Simulation summary

Manganese at a substitutional site in Cr in Im3̄m, No. 229 (1 out of 32) was studied in r2SCAN+rVV10 (remark: doubtful), where its spin polarization ratio near the Fermi energy equals 21.50 %, its net spin magnetization integrated over the cell equals 0.428 Bohr magnetons and its largest atomic spin magnetic moment equals 3.204 Bohr magnetons.
A neutral aluminum-on-germanium antisite defect (site 1 of 2) in La₂AuAl₆Ge₄ in R3̄m, No. 166 (vs. pure elements, 52 atoms/cell) was studied in PET-OMAD-S (machine-learned potential), where its formation energy E_f equals 0.96 eV.
Within r2SCAN meta-GGA, N substituting for O in Lu5Sn3O in Fmmm (1 in 4) is found to have a DOS within ~0.4 eV of EF of 0.513 states/eV per atom.
A (100) slab of Mn₃Ga₂Al in Cmmm, No. 65 (d_slab = 3.8 Å) was studied in DFT (PBEsol), where its computed E_gap equals 0.00 eV.
Fe₄NiAl₅ in P4/mmm, No. 123 was studied in DFT (PBEsol), where its DOS within ~0.2 eV of EF equals 0.939 states/eV per atom, its spin polarization ratio near the Fermi energy equals -62.11 %, its G_VRH equals 108.1 GPa, its VRH Young's modulus equals 271.9 GPa, its C11 equals 274.1 GPa and its C12 equals 148.0 GPa.
A (110) slab of CoCu₃Al₄ in P4/mmm, No. 123 (d_slab = 4.1 Å) was studied in r2SCAN+rVV10, where its specific surface energy equals 1.57 J m-2.
A neutral chromium-on-titanium antisite defect in Cu₂Ti₃CrS₈ in R3̄m, No. 166 (vs. pure elements, 28 atoms/cell) was studied in PET-OMat-S (machine-learned potential) (remark: not the ground state), where its formation energy E_f equals 1.71 eV.
K₂Li₂SnTe₄ in Fmm2, No. 42 was studied in vdW-DF-cx, where its computed E_gap equals 0.98 eV.
Within EV93, Pt substituting for Mo in MoO3-II in P21/m (12.5% Pt) is found to have a net spin magnetization integrated over the cell of 2 Bohr magnetons and a largest atomic spin magnetic moment of 0.826 Bohr magnetons.
Within DFT (PBEsol), a (101) slab of RhCoP in P4/nmm, No. 129 (d_slab = 9.0 Å) is found to have an electron work function of 4.70 eV.
Within r2SCAN+rVV10, a (001) slab of UPb₂TeO₈ in P2₁/c, No. 14 (d_slab = 11.9 Å) is found to have a computed E_gap of 1.99 eV.
Within vdW-DF-cx, Na₄AgCuP₂ in C2/m, No. 12 is found to have a computed largest energy gap near the Fermi level of 0.730 eV and a computed gap between the highest occupied and lowest unoccupied levels of 0.730 eV.